chlorine-passivated Si(100)-2×1 surface with one chlorine atom on each dimer atom, etch step (*Si)2(*SiCl)SiCl + H2O(g) + H2O(g) → (*Si)2(*SiCl)Si(OH) + HCl(g) + H2O(g) (H2O replacing Cl, with a second H2O as the proton's relay), in-plane cell area of 1.18 nm²
functional: r2SCAN+rVV10
Δμ per cell along the outward normal (final minus initial surface, any gaseous product removed): 0.09 e Å